Computed values

## substrate-free Hf0.5Zr0.5O2 film with a thickness of 8 cation layers, cut parallel to the (101) plane of the polar Pca21 crystal, c-axis polarization, alternating hafnium and zirconium planes, H2O uptake of 5 per 37 Å² per side
r2SCAN+rVV10 results
remark: not checked against measurements; some molecules are loosely bound and turn easily; sensitive to the arrangement of H; the k-mesh can miss a band edge
bulk-referenced electron affinity (positive polarization face): 0.12 eV
EA (bulk band edge, negative polar face): 3.84 eV

## Pbcn HfO2 (100) slab in vacuum (6 cation layers), Miller indices referred to a 4.9 × 5.7 × 5.2 Å cell, 2 H2O adsorbed per 30 Å² surface cell on each side
r2SCAN+rVV10 results
remark: not checked against measurements; sensitive to the arrangement of H; the k-mesh can miss a band edge
mean electron affinity χ of the two faces, referenced to the bulk conduction band minimum: 2.18 eV